[r2SCAN+rVV10] strained Si(001)-2x1:H (+3.0% in-plane, negative for compression), neutral Bi atom on Si's site, surface supercell of 2.51 nm² (remark: this method missed its lab check): surface-layer segregation energy, referenced to the ninth layer, negative if favourable = 0.30 eV, E_seg(9→2), negative = favourable = -0.24 eV, E(layer 3, between dimer rows) − E(layer 9) = -0.27 eV, segregation energy from layer 9 to layer 3 (beneath a dimer row), negative if favorable = 0.12 eV, fourth-layer segregation energy between the dimer rows, referenced to the ninth layer, negative if favourable = -0.16 eV, fourth-layer segregation energy under a dimer row, referenced to the ninth layer, negative if favourable = 0.20 eV